Computed values

ordered Hf0.5Zr0.5O2 [Pc], W(Hf) defect, polar orthorhombic phase, Hf and Zr in alternate (001) planes, charge -2, spin 1, about C1 symmetry, nucleus: Zr with 7 O at 2.06 to 2.33 Å and 1 W at 2.87 Å, 2.87 Å from the atom with the most spin; DD-PBE0 on HSE06 geometries (remark: not checked against measurements; this charge is never the stable one); quadrupole coupling eQVzz/h of ⁹¹Zr 28.0 MHz
monoclinic ZrO2 [P21/c], Cl on O's site next to Ga on Zr's site, charge +1, spin 1/2, on the O site with 3 Zr at a mean 2.09 Å, about C1 symmetry, nucleus: Zr with 7 O at 2.05 to 2.30 Å, 2.05 Å from the atom with the most spin; HSE06 (remark: this charge is never the stable one); quadrupole coupling eQVzz/h of ⁹¹Zr 43.7 MHz; field-gradient asymmetry η 0.84; net spin on the atom (in its Voronoi cell) -0.020 electrons; net s spin on the atom (in its PAW sphere) -0.003 electrons; net p spin on the atom (in its PAW sphere) -0.001 electrons; net d spin on the atom (in its PAW sphere) -0.015 electrons